1. Mn3Fe3Ge2 (space group Pmmm), 1:1 superlattice: DFT-PBEsol (remark: doubtful) D_calc 8.889 g cm⁻³, average nearest-neighbor distance ⟨d_NN⟩ 2.432 angstrom, cell parameter a 3.964 angstrom, b 3.977 angstrom, c 5.659 angstrom, average distance from Fe to its 8 nearest neighbors 2.436 angstrom
2. MoWN2 (space group P-6m2), 3 + 3 superlattice: DFT-r2SCAN D_calc 12.54 g cm⁻³, average nearest-neighbor distance ⟨d_NN⟩ 2.176 angstrom, cell parameter a 2.861 angstrom, c 17.25 angstrom, average distance from W to its 6 nearest neighbors 2.183 angstrom, average distance from Mo to its 6 nearest neighbors 2.197 angstrom
3. ZnCdTi2O6 (space group R3), 1:1 superlattice: DFT-HSE06 D_calc 5.660 g cm⁻³, average nearest-neighbor distance ⟨d_NN⟩ 1.909 angstrom, cell parameter a 5.220 angstrom, c 13.78 angstrom, average distance from Zn to its 6 nearest neighbors 2.149 angstrom, average distance from Cd to its 6 nearest neighbors 2.331 angstrom
4. ordered NbMo2.5W2.5 (space group P2/m), 1:1 superlattice: DFT-r2SCAN D_calc 13.63 g cm⁻³, average nearest-neighbor distance ⟨d_NN⟩ 2.734 angstrom, cell parameter a 6.356 angstrom, b 3.180 angstrom, c 10.06 angstrom, angle β between the conventional lattice vectors a and c 108.3 degrees
5. ordered Sn0.5Si0.5O2 (space group I41/a): DFT-r2SCAN D_calc 5.975 g cm⁻³, average nearest-neighbor distance ⟨d_NN⟩ 1.725 angstrom, cell parameter a 4.668 angstrom, c 10.75 angstrom, average distance from Sn to its 8 nearest neighbors 2.202 angstrom
6. La4MgAgPb2 (space group P4/nmm), 2 + 2 superlattice: DFT-r2SCAN D_calc 7.420 g cm⁻³, average nearest-neighbor distance ⟨d_NN⟩ 3.408 angstrom, cell parameter a 5.595 angstrom, c 15.76 angstrom, average distance from Ag to its 8 nearest neighbors 3.399 angstrom, average distance from Mg to its 8 nearest neighbors 3.444 angstrom
7. ordered Pd2Te0.5S0.5 (space group P-6m2), 1:1 superlattice: DFT-r2SCAN D_calc 9.090 g cm⁻³, average nearest-neighbor distance ⟨d_NN⟩ 2.590 angstrom, cell parameter a 3.709 angstrom, c 8.973 angstrom, average distance from Te to its 6 nearest neighbors 2.650 angstrom, average distance from S to its 6 nearest neighbors 2.530 angstrom
8. PtAg3 (space group Pm-3m): DFT-r2SCAN D_calc 12.92 g cm⁻³, average nearest-neighbor distance ⟨d_NN⟩ 2.867 angstrom, cell parameter a 4.054 angstrom, average distance from Ag to its 12 nearest neighbors 2.867 angstrom
9. Ni6CuAu (space group P2/m), 1:1 superlattice: DFT-PBEsol D_calc 11.12 g cm⁻³, average nearest-neighbor distance ⟨d_NN⟩ 2.458 angstrom, cell parameter a 4.357 angstrom, b 2.567 angstrom, c 8.325 angstrom, angle β between the conventional lattice vectors a and c 100.9 degrees
10. Sr4BiSbBr2 (space group P21/m), 2:2 superlattice: DFT-HSE06 D_calc 4.612 g cm⁻³, average nearest-neighbor distance ⟨d_NN⟩ 3.295 angstrom, cell parameter a 9.330 angstrom, b 4.833 angstrom, c 13.45 angstrom, angle β between the conventional lattice vectors a and c 92.94 degrees
11. Zr2Mn2Co2SnPb (space group Pmn21), 2:2 superlattice: DFT-r2SCAN (remark: doubtful: the cells may be in different spin or electronic states, so their differences needn't come from the stated change) D_calc 9.045 g cm⁻³, average nearest-neighbor distance ⟨d_NN⟩ 2.742 angstrom, average distance from Sn to its 8 nearest neighbors 2.766 angstrom
12. CrHfTaC3 (space group Imm2): DFT-PBEsol D_calc 11.60 g cm⁻³, average nearest-neighbor distance ⟨d_NN⟩ 2.165 angstrom, cell parameter a 3.131 angstrom, b 4.446 angstrom, c 9.204 angstrom, average distance from Hf to its 6 nearest neighbors 2.236 angstrom
13. Cu2AgIn (space group Pmmn): DFT-PBEsol D_calc 9.678 g cm⁻³, average nearest-neighbor distance ⟨d_NN⟩ 2.672 angstrom, cell parameter a 4.455 angstrom, b 5.813 angstrom, c 4.635 angstrom, average distance from Cu to its 12 nearest neighbors 2.767 angstrom
14. Au (space group P6/mmm): DFT-r2SCAN D_calc 17.33 g cm⁻³, average nearest-neighbor distance ⟨d_NN⟩ 2.782 angstrom, cell parameter a 2.798 angstrom, c 2.782 angstrom, average distance from Au to its 8 nearest neighbors 2.794 angstrom [lab value: Au (fc cubic, Fm-3m): density 19.3 g/cm³ (293 K)]
15. SnSiC (space group I-4m2): DFT-r2SCAN D_calc 5.235 g cm⁻³, average nearest-neighbor distance ⟨d_NN⟩ 2.113 angstrom, cell parameter a 3.526 angstrom, c 16.20 angstrom, average distance from Sn to its 4 nearest neighbors 2.367 angstrom
16. Ni2AlSi2 (space group P-3m1): DFT-r2SCAN D_calc 5.324 g cm⁻³, average nearest-neighbor distance ⟨d_NN⟩ 2.280 angstrom, cell parameter a 3.936 angstrom, c 4.663 angstrom, average distance from Ni to its 11 nearest neighbors 2.502 angstrom
17. Y2Ag2SiGe (space group P-6m2), 1 + 1 superlattice: DFT-r2SCAN D_calc 6.513 g cm⁻³, average nearest-neighbor distance ⟨d_NN⟩ 2.743 angstrom, cell parameter a 4.395 angstrom, c 7.535 angstrom, average distance from Si to its 3 nearest neighbors 2.537 angstrom, average distance from Ge to its 3 nearest neighbors 2.537 angstrom
18. Sr2VO3 (space group P-3m1): DFT-HSE06 (remark: not the ground state) D_calc 5.332 g cm⁻³, average nearest-neighbor distance ⟨d_NN⟩ 2.388 angstrom, cell parameter a 3.459 angstrom, c 8.239 angstrom, average distance from Sr to its 6 nearest neighbors 2.515 angstrom
19. Co8NiPd (space group Pmmm), 1:1 superlattice: DFT-PBEsol D_calc 9.726 g cm⁻³, average nearest-neighbor distance ⟨d_NN⟩ 2.414 angstrom, cell parameter a 2.500 angstrom, b 3.470 angstrom, c 12.53 angstrom, average distance from Ni to its 12 nearest neighbors 2.470 angstrom
20. Eu2HFCl2 (space group P-4m2), 1:1 superlattice: DFT-PBEsol D_calc 6.075 g cm⁻³, average nearest-neighbor distance ⟨d_NN⟩ 2.617 angstrom, cell parameter a 3.978 angstrom, c 6.821 angstrom, average distance from F to its 4 nearest neighbors 2.430 angstrom, average distance from H to its 4 nearest neighbors 2.430 angstrom
21. FePd5 (space group Cmmm): DFT-r2SCAN D_calc 11.13 g cm⁻³, average nearest-neighbor distance ⟨d_NN⟩ 2.695 angstrom, cell parameter a 3.878 angstrom, b 11.52 angstrom, c 3.925 angstrom, average distance from Pd to its 12 nearest neighbors 2.749 angstrom
22. LiMgYAg (space group Pmm2), 2 + 2 superlattice: DFT-r2SCAN D_calc 4.370 g cm⁻³, average nearest-neighbor distance ⟨d_NN⟩ 2.992 angstrom, cell parameter a 4.816 angstrom, b 4.921 angstrom, c 7.313 angstrom, average distance from Mg to its 8 nearest neighbors 3.059 angstrom
23. Rh6IrPt (space group P4/nmm), 2:2 superlattice: DFT-r2SCAN D_calc 14.88 g cm⁻³, average nearest-neighbor distance ⟨d_NN⟩ 2.689 angstrom, cell parameter a 3.828 angstrom, c 15.30 angstrom, average distance from Pt to its 12 nearest neighbors 2.717 angstrom, average distance from Ir to its 12 nearest neighbors 2.696 angstrom
24. Sn3SSeTe (space group Imm2): DFT-r2SCAN D_calc 5.743 g cm⁻³, average nearest-neighbor distance ⟨d_NN⟩ 2.864 angstrom, cell parameter a 4.247 angstrom, b 6.123 angstrom, c 13.23 angstrom, average distance from Sn to its 6 nearest neighbors 3.073 angstrom